First-principles data

1. tetragonal Mn₂RuGa [P4/mmm], at a pressure of 2 GPa: TM density of electronic states g(E) within roughly 0.4 eV on either side of the Fermi level 0.626 states/eV per atom, largest single-site spin moment (m_max) 3.169 μ_B
2. trigonal ordered Ti₀.₂₅Zr₀.₇₅SSe [P3m1], using the TiW₃S₄Se₄ cell parameters: DFT-LDA density of electronic states g(E) within roughly 0.4 eV on either side of the Fermi level 0.586 states/eV per atom
3. Ag3AlS4 [Fmm2]: PBEsol+D3 density of electronic states g(E) within roughly 0.4 eV on either side of the Fermi level 0.615 states/eV per atom
4. rhombohedral Zr₇Ni₆ [R-3m]: r²SCAN density of electronic states g(E) within roughly 0.4 eV on either side of the Fermi level 0.982 states/eV per atom
5. monoclinic Zr₃In₂S₆ [C2/m]: MVS density of electronic states g(E) within roughly 0.4 eV on either side of the Fermi level 0.381 states/eV per atom
6. trigonal TiSn₃S₅Te₃ [P3m1]: DFT-LDA density of electronic states g(E) within roughly 0.4 eV on either side of the Fermi level 0.379 states/eV per atom
7. hexagonal MgMn₅Se₆ [P-62m]: PBEsol+SOC density of electronic states g(E) within roughly 0.4 eV on either side of the Fermi level 0.349 states/eV per atom, largest single-site spin moment (m_max) 4.352 μ_B, largest absolute orbital contribution to an atom's magnetic moment 0.010 μ_B
8. tetragonal MnIr₃ [I4/mmm], FM configuration: DFT-LDA density of electronic states g(E) within roughly 0.4 eV on either side of the Fermi level 1.022 states/eV per atom, spin polarization near E_F 5.49 %, largest single-site spin moment (m_max) 1.635 μ_B
9. trigonal Zr₂Nb₃CrN₆ [P3m1]: DFT-LDA density of electronic states g(E) within roughly 0.4 eV on either side of the Fermi level 0.435 states/eV per atom, spin polarization near E_F -3.97 %, largest single-site spin moment (m_max) 1.871 μ_B
10. Ru2Co3Si10 [R-3m], at 10 GPa: DFT-LDA density of electronic states g(E) within roughly 0.4 eV on either side of the Fermi level 0.329 states/eV per atom
11. monoclinic Au₆Sn₅ [C2/c], biaxial ε_∥ = -0.75%, (001) plane: r²SCAN density of electronic states g(E) within roughly 0.4 eV on either side of the Fermi level 0.355 states/eV per atom, elastic strain energy 0.269 meV atom⁻¹, mean in-plane stress σ_∥ (positive = tensile) 0.237 GPa
12. tetragonal CrAg₃Te₄ [P-42m]: r²SCAN density of electronic states g(E) within roughly 0.4 eV on either side of the Fermi level 0.562 states/eV per atom, spin polarization near E_F 24.85 %, largest single-site spin moment (m_max) 2.786 μ_B, energy relative to the P-43m ordering 0.502 meV atom⁻¹